Computed values

K₂OsO₄ (C2/m, monoclinic); r²SCAN; avg. Bader charge (K) 0.87 e; avg. Bader charge (Os) 2.29 e; avg. Bader charge (O) -1.01 e
SeI₃ (C2/m, monoclinic); r2SCAN+rVV10 shifted to the HSE06 gap; 589 nm refractive index along an indicatrix axis inclined at 49° to a 2.51; 589 nm refractive index for polarization 40° off the c-axis 4.05; refractive index along the b axis at 589 nm 5.97
Ba₃MoN₃ (P6₃/m, hexagonal); r2SCAN+rVV10; zz component of the Ba electric-field-gradient tensor in its principal axis system 6.38 ×10²¹ V/m²; EFG asymmetry (Ba) 0.19; Ba NQCC (absolute value) 36.4 MHz; highest pure quadrupole resonance frequency of barium 18.3 MHz; zz component of the Mo electric-field-gradient tensor in its principal axis system 30.2 ×10²¹ V/m²; EFG asymmetry (Mo) 0.00
CeGd2TaO7 (Cmcm); r2SCAN+U; electron effective mass m* 1.90 m0
YSc₅Mg₆ (Immm, orthorhombic); r²SCAN; V/N 24.0 Å^3/atom
Na2CeCl6 (R-3); r2SCAN with spin–orbit coupling; VB spin splitting 0.00 meV; VB spin-splitting coefficient α 0.00 eV Å; energy separation of the spin-split conduction bands 0.00 meV; SOC-induced spin-splitting parameter α (conduction band) 0.00 eV Å
LiAc₃Co₂O₉ (P3̄m1, trigonal); r2SCAN+U; magnetic moment 0.00 μB per atom
BaNiIn6 (P4/mmm); r²SCAN; volume-specific absorption cross-section σ_abs/V of a small sphere in H₂O (400–700 nm) 12 μm²/μm³; volume-specific absorption cross-section σ_abs/V of a small sphere in H₂O (700–1350 nm) 5.7 μm²/μm³
NiGaCm3S7 (P63); r²SCAN; first-neighbor distance r(Ga–S) 2.24 angstrom; first-neighbor distance r(Ni–S) 2.44 angstrom; nearest-neighbour distance d(Cm–S) 2.80 angstrom
Li3PuTi2Se6 (C2/m); r²SCAN; DOS at EF 0.17 per eV per atom
TlAgPuCl₅ (C2/c, monoclinic); r2SCAN+rVV10; energy above hull (E_hull) 79 meV per atom; cohesive energy Ec 3.64 eV per atom; crystallographic density Dx 5.26 g/cc; ΔEf with SOC -1.633 eV per atom
CeU₃O₈ (Cmmm, orthorhombic); r2SCAN+U; Drude plasma energy ħΩ_p 0.27 eV; Fermi-surface rms average of vF 0.85 ×10⁵ m/s; ρ0λ product 619 ×10⁻¹⁶ Ω m²; ωp,min 0.18 eV; largest principal value of ωp 0.39 eV; electrical resistivity times electron mean free path (ρ·λ) for transport along the best axis 306 ×10⁻¹⁶ Ω m²
Cu5Au2Zn5 (C2/m); r²SCAN; real part ε1 of the complex permittivity for 633 nm light -14; imaginary permittivity ε″ at 633 nm 5.0
LaTaAsO (P4/nmm); r²SCAN; La 5d PDOS per atom integrated over occupied states 1.4; occupied La 5d band centre relative to EF -3.84 eV; La 4f PDOS per atom integrated over occupied states 0.2; occupied La 4f band centre relative to EF -2.97 eV; Ta 5d PDOS per atom integrated over occupied states 4.0; occupied Ta 5d band centre relative to EF -2.01 eV
MgGa6 (P4/mmm); r²SCAN; stiffness coefficient c11 95.7 GPa; stiffness coefficient c12 30.8 GPa; stiffness coefficient c13 46.6 GPa; stiffness coefficient c33 84.1 GPa; stiffness coefficient c44 8.2 GPa; stiffness coefficient c66 18.0 GPa
ScCu₂Al₃ (P6/mmm, hexagonal); r²SCAN (remark: metallic, and in good metals electrons carry most of the heat); K/G 1.37; vl 7.00 km/s; transverse acoustic velocity 4.26 km/s; mean sound velocity vm 4.71 km/s; θD 561 K; minimal lattice thermal conductivity (k_min) 1.4 W m-1 K-1